Calculated properties

| Compound | Symmetry | Case | Method | Remark | Result |
|---|---|---|---|---|---|
| Nb5B6 | Cmmm | a < b setting | RPBE | not checked against measurements | ballistic conductance per area (across the (111) plane) 0.579 ×10¹⁵ S/m²; ballistic conductance per area (mean over all planes) 0.592 ×10¹⁵ S/m² |
| RuTiP | P-62m | - | DFT (r2SCAN) | not checked against measurements; the lattice has imaginary phonons at 295 K in one or more functionals | ballistic conductance per area (across the (0001) plane) 0.750 ×10¹⁵ S/m²; ballistic conductance per area (across the (10-10) plane) 0.327 ×10¹⁵ S/m²; ballistic conductance per area (across the (11-20) plane) 0.325 ×10¹⁵ S/m²; ballistic conductance per area (across the (10-11) plane) 0.659 ×10¹⁵ S/m²; ballistic conductance per area (mean over all planes) 0.506 ×10¹⁵ S/m² |
| MoCo2B4 | Immm | - | DFT-PBEsol | not checked against measurements | ballistic conductance per area (across the (111) plane) 0.572 ×10¹⁵ S/m²; ballistic conductance per area (mean over all planes) 0.516 ×10¹⁵ S/m² |
| PtYGe2 | Immm | r²SCAN geometry, a < b < c setting | hybrid DFT (HSE06) | - | ballistic conductance per area (across the (111) plane) 0.322 ×10¹⁵ S/m² |